A Se-on-S antisite defect in S1 Sc2 Se2 in #12 (at the defect's most favorable μ limit) was studied in r²SCAN with HSE06 band edges, where its defect formation enthalpy with the Fermi energy at midgap equals -0.01 eV. The Hf-vacancy pair (Hf_Al–V_N) in wurtzite AlN was studied in PBE0, where its binding energy (> 0 is attractive) for Hf_Al^+ + V_N^2+ -> (Hf_Al-V_N)^3+ equals -0.83 eV, its binding energy (> 0 is attractive) for Hf_Al^+ + V_N^+ -> (Hf_Al-V_N)^2+ equals -0.36 eV, its binding energy (> 0 is attractive) for Hf_Al^+ + V_N^0 -> (Hf_Al-V_N)^+ equals 1.06 eV, its binding energy (> 0 is attractive) for Hf_Al^+ + V_N^- -> (Hf_Al-V_N)^0 equals 2.51 eV, its binding energy (> 0 is attractive) for Hf_Al^0 + V_N^- -> (Hf_Al-V_N)^- equals 3.16 eV and its binding energy (> 0 is attractive) for Hf_Al^0 + V_N^2- -> (Hf_Al-V_N)^2- equals 3.69 eV. Within HSE06, Se vacancy in defect chalcopyrite HgAl2Se4 in I-4 is found to have a (2+/0) charge transition level above the VBM of 1.23 eV, a (2+/0) charge transition level below the CBM of 1.18 eV, a (0/-) charge transition level above the VBM of 2.23 eV and a (0/-) charge transition level below the CBM of 0.18 eV. Within r²SCAN, the (100) face of As1 Pd5 Sb1 in #123 (top layer a half-occupied layer of Pd2Sb, then Pd3As) is found to have a WF of 4.46 eV. The (101) face of Cu1 Ir1 S4 Sn1 in #74 (top layer Sn, then Cu, from the bulk band edges) was studied in r²SCAN, where its CBM depth below vacuum equals 3.37 eV. The (01-15) face of Sb2 Se2 Te1 in #166 (top layer Se, then Sb2Te) was studied in r²SCAN+rVV10, where its mean of the two principal surface stresses (tension positive) equals 0.0 N/m. Within r²SCAN+rVV10 with HSE06 band edges, O on Sb's site in wurtzite GaSb in P63mc (remark: further charges may be stable) is found to have a no-phonon line energy for electron trapping by the defect in charge state +1 of 0.52 eV, a dFC (electron capture, initial charge state +1) of 0.21 eV, a mean phonon energy ħω for electron capture at q = +1 of 10 meV, a lower bound on the Huang–Rhys factor S for electron capture in charge state +1 of 20.5, a classical electron capture barrier for charge state +1 of 0.11 eV and a luminescence band maximum for radiative capture of an electron by the defect with charge +1 of 0.31 eV. Within r²SCAN+rVV10, Cr1 P2 Se6 in #146 is found to have an area-normalized exfoliation energy of 17.0 meV Å⁻², an energy per atom required to isolate a layer from the bulk of 62 meV atom⁻¹, a monolayer density of states at the Fermi level of 0.30 per eV per atom and a band overlap energy of an isolated layer of 0.22 eV. The (110) face of H8 K1 N3 in #20 (top layer H, then H and NH3) was studied in r²SCAN+rVV10, where its height of occupied surface states above the valence-band maximum (VBM) equals 0.12 eV and its mean of the two principal surface stresses (tension positive) equals 0.3 N/m. A S self-interstitial in S4 Y2 Zn1 in #62 was studied in HSE06 (remark: further charges may be stable), where its (4+/2+) charge transition level above the VBM equals 0.26 eV, its (4+/2+) charge transition level below the CBM equals 3.12 eV, its (2+/0) charge transition level above the VBM equals 0.51 eV, its (2+/0) charge transition level below the CBM equals 2.87 eV, its (0/2-) charge transition level above the VBM equals 2.28 eV and its (0/2-) charge transition level below the CBM equals 1.11 eV. Within r²SCAN, the (100) face of beta-BeO (top layer BeO, then BeO, from the bulk band edges) is found to have an ionization potential of 7.48 eV. Within r²SCAN with HSE06 band edges, a missing Nb atom in Li4 Nb1 O12 Ta3 in #146 is found to have a (0/5-) charge transition level above the VBM of 2.13 eV and a (0/5-) charge transition level below the CBM of 3.05 eV. Within r²SCAN+rVV10 with HSE06 band edges, a missing Se atom in Ag2 In2 S3 Se1 in #5 (remark: further charges may be stable) is found to have a (2+/0) charge transition level above the VBM of 0.26 eV, a (2+/0) charge transition level below the CBM of 1.08 eV, a (0/-) charge transition level above the VBM of 1.28 eV and a (0/-) charge transition level below the CBM of 0.07 eV. Migration of the Nb_Au–V_Au pair in fcc Au was studied in r²SCAN, where its Em (3D) equals 1.43 eV, its energy at the top of the highest solute-atom jump equals 1.43 eV, its Ea for diffusion equals 1.79 eV, its monovacancy formation energy equals 0.46 eV and its solute-vacancy binding energy (positive = attractive) equals 0.10 eV. Within r²SCAN, the (10-11) face of O6 Pt1 Sr3 Zn1 in #167 (top layer O, then SrZn, from the bulk band edges) is found to have a CBM depth below vacuum of 1.07 eV. Within r²SCAN, the (11-20) face of In1 P1 S1 Zn1 in #160 (top layer In1 P1 S1 Zn1, then In1 P1 S1 Zn1) is found to have a mean of the two principal surface stresses (tension positive) of 0.4 N/m. Mn2Se3S in P-3m1 was studied in r²SCAN+rVV10, where its area-normalized exfoliation energy equals 20.2 meV Å⁻², its energy per atom required to isolate a layer from the bulk equals 72 meV atom⁻¹, its monolayer IP equals 5.32 eV and its monolayer EA equals 5.22 eV. Within r²SCAN+rVV10 with HSE06 band edges, substitutional Zr on the Dy site in Dy1 K1 S2 in #166 (remark: further charges may be stable) is found to have a spectral width of the emission at T = 300 K (h⁺ capture, initial q = 0) of 0.37 eV. Within r²SCAN+rVV10, the (40-1) face of Te6 Ti1 Zr2 in #12 (top layer Te, then Te, Zr, Te and Zr) is found to have a WF of 5.28 eV. Within r²SCAN, Au1 Ca1 Sn1 in #216 is found to have a DOS(EF) (with SOC) of 0.63 per eV per atom. Al vacancy hopping in ordered In0.5Al0.5Sb in #115 (ion charge: 3, path: the easiest) was studied in r²SCAN+rVV10 on a learned potential's paths, where its diffusion barrier equals 1.80 eV. A missing Cd atom in ordered Cd0.5Zn0.5Te in #115 (at the defect's most favorable μ limit) was studied in r²SCAN+rVV10 with HSE06 band edges, where its defect formation enthalpy with the Fermi energy at midgap equals 0.72 eV. Substitutional Sr on the Ag site in Ag1 Ba1 Se3 Y1 in #63 was studied in r²SCAN+rVV10 with HSE06 band edges, where its (+/0) charge transition level above the VBM equals 2.03 eV and its (+/0) charge transition level below the CBM equals 0.04 eV. Within r²SCAN, the (101) face of AuCd-type MoIr (top layer Mo, then Ir) is found to have a WF of 4.42 eV. Within r²SCAN+rVV10 with HSE06 band edges, substitutional Sb on the Se site in Se5 Te1 in #5 (Wyckoff site 2b, x = 0, y = 0.95, z = 0.5, growth conditions minimizing the defect formation energy) is found to have an energy of formation for net charge 0 with the electron chemical potential at the VBM of 1.37 eV and an energy of formation for net charge -1 with the electron chemical potential at the VBM of 1.39 eV. A chemically disordered alloy of Pd0.254Co0.746 in #225 was studied in r²SCAN, where its formation energy equals 0.06 eV atom⁻¹. Substitutional Br on the Se site in As2 Cs1 Se3 in #62 (Wyckoff position 4c at (0.09, 0.25, 0.59)) was studied in r²SCAN+rVV10 with HSE06 band edges, where its (+/0) charge transition level above the VBM equals 1.16 eV, its (+/0) charge transition level below the CBM equals 0.92 eV, its (0/-) charge transition level above the VBM equals 1.31 eV and its (0/-) charge transition level below the CBM equals 0.77 eV. Within r²SCAN with HSE06 band edges, interstitial H in BaGe2 in Pnma is found to have a (+/-) charge transition level above the VBM of 0.56 eV and a (+/-) charge transition level below the CBM of 0.43 eV. Within HSE06, the (010) surface of NaNd2OsO6 in P21/c (ending in O over O, from the bulk band edges) (remark: 4f levels left out) is found to have an ionization potential of 5.92 eV. Within r²SCAN+rVV10 with HSE06 band edges, an O self-interstitial in Bi6 O12 Te1 in #148 (remark: further charges may be stable) is found to have a FWHM at 300 K of the luminescence from electron capture by a centre of charge +2 of 0.55 eV. Within r²SCAN+U, the (001) face of Ba2 Mn1 O8 P2 in #14 (top layer O, then Ba and PO2) is found to have a change in distance of the outermost O atoms from the slab midplane on relaxation of 0.03 Å. Sn on Pb's site in Ca2Pb in Pnma (in the growth that favours it most) was studied in r²SCAN with HSE06 band edges, where its defect formation enthalpy with the Fermi energy at midgap equals 0.01 eV.